Simulation summary

Formula	Case	Functional	Remark	In 3d5/2 CLS relative to the substrate component [eV]
fluorinated bixbyite In2O3(111) at a bridging F coverage of 3.4 nm⁻²	surface In atom (bonded to 4 O and F, and to Cl of the adsorbate; 1.2 Å below the adsorbate-free surface's top heavy atom) beside reacted SiMe3Cl (split into C3H9FSi (with F from the slab, with no bond to the surface) and Cl (on In)), θ = 0.56 nm⁻²	PBEsol ΔSCF on r²SCAN+rVV10 geometries	its lab check passed, but had no case like this; other products may be lower	0.52